First-principles data

Cu2ZnIn2S5 in Cm / r2SCAN+rVV10 with independent particles and HSE06's gap, where absorption reaches 1 per μm / photon energy at which absorption reaches 1 per μm: 1.29 eV
tetragonal LaAsO$_4$ in I4$_1$/a / r2SCAN+rVV10 / largest acousto-optic figure of merit for longitudinal sound: 0.42 10⁻¹⁵ s³/kg / largest Brillouin figure n⁷p²/ρv: 16.3 10⁻⁹ m² s/kg / change of the mean refractive index with pressure: 1.10 10⁻³ per GPa / largest stress-optic coefficient: 8.40 per TPa
trigonal HgAs$_2$ in P-3m1 / r2SCAN+D4 / magnetic moment: 0.0 μB/atom
monoclinic Sr$_2$AgAl$_3$ in Cm / r2SCAN, from the Fermi surface / mean plasma frequency: 3.48 eV
cubic Y$_4$GeS$_3$ in Pm-3m / DFT (r2SCAN) / magnetic moment: 0.0 μB/atom
PrAlO3 in R-3c / r2SCAN, quasi-harmonic to first order / mean linear thermal expansion at 300 K by r2SCAN: 8.1 10⁻⁶/K / mean linear thermal expansion from 300 to 1000 K by r2SCAN: 9.7 10⁻⁶/K / mean Grüneisen parameter at 300 K by r2SCAN: 1.70 / thermal pressure coefficient at 300 K by r2SCAN: 4.83 MPa/K
rhombohedral TmBiO$_3$ in R3c / DFT (r2SCAN) / volume: 15 Å³/atom
tetragonal MgZnPtO$_4$ in P4$_1$22 / DFT (r2SCAN) / formation energy: -1.7 eV/atom
MgAlCrO4 in Imma, (001) surface / r2SCAN+U (remark: may be polar) / surface energy: 2.1 J/m2
Zr2GeTe in P63/mmc / r2SCAN+rVV10 / magnetic moment: 0.0 μB/atom
tetragonal GaAlSb$_2$ in P-4m2 / Boltzmann equation in the hybrid HSE06 / share of the lattice thermal conductivity that is tunnelling between modes at 300 K by the Boltzmann equation in HSE06: 0.06 % / ratio of the best direction's lattice thermal conductivity to the worst's at 300 K by the Boltzmann equation in HSE06: 1.11 / lattice thermal conductivity in its worst direction at 300 K by the Boltzmann equation in HSE06: 42.99 W/(m K) / mean width of the phonons, as a share of their frequency, at 300 K by the Boltzmann equation in HSE06: 0.40 % / mean lattice thermal conductivity at 300 K by the Boltzmann equation in HSE06: 46.04 W/(m K) / mean lattice thermal conductivity in HSE06 at 300 K in grains of 20 nm: 4.04 W/(m K)
monoclinic La$_2$Fe$_2$Si$_2$N in C2/m / DFT (r2SCAN) / density: 6.00 g/cm³ / energy above competing phases: 73 meV/atom / cohesive energy: 5.23 eV/atom / states at Fermi level: 0.38 per eV per atom
tetragonal CaPd$_2$P$_2$ in I4/mmm / DFT (r2SCAN) / bulk modulus: 122 GPa
LiNbO3-type ZnTiO$_3$ in R3c / hybrid DFT (HSE06) / formation energy: -2.5 eV/atom [measured: ZnTiO3 (R-3): formation enthalpy = -309.1 kcal/mol (298 K)]
Fe5B3 in I4/mcm, (111) surface / DFT (r2SCAN) / surface energy: 2.9 J/m2
triclinic HgIn$_6$Te$_4$ in P-1 / r2SCAN+rVV10, with independent particles / film's extinction coefficient k at 193 nm: 1.92 / film's refractive index n at 193 nm: 0.79
orthorhombic BaCaMgP$_2$ in Cmc2$_1$, temperature: 300 / DFT (r2SCAN) / lattice thermal conductivity along c at 300 K by the Boltzmann equation in r2SCAN: 2.46 W/(m K)
sphalerite (ZnS) / HSEsol / calculated band gap: 3.3 eV [measured: band gap = 3.6 eV (sphalerite, at Γ)]
(123) orthorhombic Cs$_2$Cd$_3$Te$_4$ surface in Ibam / r2SCAN+rVV10 / surface energy: 0.3 J/m2
Rh3In2S2 in R-3m / r2SCAN+rVV10 / formation energy: -0.6 eV/atom
monoclinic Ca$_2$Sn$_3$O$_8$ in C2/m / ensemble Monte Carlo (on r2SCAN's valleys corrected by HSE06) / maximum drift velocity of electrons: 2.24 10⁷ cm/s / field at which electrons reach 90% of their maximum velocity: 410 kV/cm / electron mobility along the field by Monte Carlo: 180 cm²/(V s) / mean energy of electrons at 300 kV/cm: 0.101 eV / mean velocity of electrons over their first 50 nm at 300 kV/cm: 1.62 10⁷ cm/s / drift velocity of electrons at 300 kV/cm: 1.67 10⁷ cm/s
C11b WSi$_2$ / r2SCAN, for the best-conducting or the mean polarisation / photon energy at which transitions between bands give an ε2 of 1 for the best-conducting or the mean polarisation: 1.04 eV / energy of the lowest plasmon for the best-conducting or the mean polarisation: 0.57 eV
cubic MnCo in Pm-3m / r2SCAN+rVV10, with independent particles / film's extinction coefficient k at 365 nm: 3.72 / film's refractive index n at 365 nm: 3.02
(30-32) hexagonal CaPdPb surface in P-62m / DFT (r2SCAN) / surface energy: 0.8 J/m2